Computed values

| compound | case | theory | remark | hydrogen binding energy at ε_F = ε_VBM(Si), taking interstitial H at a depth of 5.5 Å in Si as the reference (positive when binding is favourable) [eV] | binding energy E_B (reference: H interstitial 5.5 Å into the Si, E_F = (E_C + E_V)/2 in Si, positive means bound) [eV] | BE vs. interstitial H at depth 5.5 Å in Si (E_F at Si CB edge, positive = bound) [eV] |
|---|---|---|---|---|---|---|
| substitutional P on the Si site with added H near the Si₄O₅N₂/Si(001) interface | 3.5 Å from interface 1 on the Si side | DFT-r2SCAN | one site in one model; its depth differs with its charge; not checked against measurements | 0.11 | 0.72 | 1.17 |